Simulation summary

| compound | space group | case | functional | remark | result |
|---|---|---|---|---|---|
| gaseous BiF3 | - | name: bismuth trifluoride | ωB97M-V//ωB97X-D3(BJ) | - | Bi 6p character of the added electron's orbital in the geometry-optimised anion 85 %; F 2p character of the added electron's orbital in the geometry-optimised anion 14 %; excess-electron orbital RMS radius (optimised anion) 1.8 Å |
| monoclinic HfO2 | P21/c | phosphorus-on-oxygen substitution, O site surrounded by 3 Hf atoms averaging 2.08 Å away, m_tot(q = +7) = 0 μB, m_tot(q = +6) = 1 μB | DD-r2SCAN | it has rearranged away from the named sites; one charge is never the lowest (negative U); an unsure charge correction; such values missed their lab check | E_rel (q = +7, from the q = +6 geometry) 2.47 eV; mean number of phonons emitted (Huang–Rhys factor) on relaxing in charge state +7 from the charge +6 geometry 66; effective mode energy in charge state +7, one-dimensional +7/+6 configuration coordinate 35 meV; E_rel (q = +6, from the q = +7 geometry) 1.59 eV; mean number of phonons emitted (Huang–Rhys factor) on relaxing in charge state +6 from the charge +7 geometry 36; effective mode energy in charge state +6, one-dimensional +7/+6 configuration coordinate 41 meV |
| a-InGaZnO4 with 6.9 OH/nm² | - | reaction O-H* + O-SiH2(NHtBu)* → (O)2SiH2* + tBuNH2 (later ligand exchange; following O-H* + SiH2(NHtBu)2 → O-SiH2(NHtBu)* + tBuNH2; the grafted Si is bonded to one O of the surface), lateral cell area of 1.16 nm² | ωB97M-V//r2SCAN+rVV10 | not checked against measurements; may be largely strain; one patch of a glass that a learned potential made; other bonds change too | E_rxn to fully separated products 1.30 eV; desorption energy of the gas-phase product 0.74 eV |
| C2H5_ads → CH3CH_ads + H_ads on silicon-terminated Mo5Si3(110) | - | - | RPBE//rev-vdW-DF2 | not checked against measurements | surface reaction energy ΔE, each adsorbate in its own cell 0.00 eV |